Computed values

Task: estimate the rev-vdW-DF2 result for CH2 adsorbed on Ni(111).
Answer: nearest surface Ni distance from adsorbate C 1.90 Å, nearest surface Ni distance from adsorbate H 1.74 Å and r_max(C–H), adsorbate-internal bonds 1.17 Å

Q: What does rev-vdW-DF2 give for CH3N(CH)CH2CH2N(CH3)CH3 adsorbed on Al/Ni-terminated NiAl(110)?
A: The nearest surface Ni distance from adsorbate C is 2.01 Å, the nearest surface Al distance from adsorbate C is 2.01 Å, the nearest surface Al distance from adsorbate N is 2.04 Å, the r_max(C–N), adsorbate-internal bonds is 1.51 Å and the C–C bond distance in the adsorbate is 1.53 Å.

Q: What does rev-vdW-DF2 give for EtCpH adsorbed on Ni-terminated δ-Ni2Si(100) (axes b < a < c) (EtCpH: 1-ethylcyclopentadiene)?
A: The nearest surface Ni distance from adsorbate C is 2.08 Å and the length of the longest C-C bond within the adsorbed species is 1.53 Å.

Q: What does r2SCAN+rVV10 give for Cr(CO)₆ adsorbed on a bare NiSi(010) slab, Pnma convention with the shortest lattice constant along b (coverage 0.89 per nm², intact) (remark: the thin slab distorts; the surface is metastable, as it has a lower form; at best metastable, as a reacted form is lower in r2SCAN+rVV10)?
A: The minimum C-Ni distance between adsorbate C and surface Ni is 2.04 Å, the minimum C-Si distance between adsorbate C and surface Si is 1.88 Å, the minimum O-Si distance between adsorbate O and surface Si is 1.68 Å, the largest Δd(C-O) on adsorption is 0.227 Å and the largest Δd(Cr-C) on adsorption is 0.202 Å.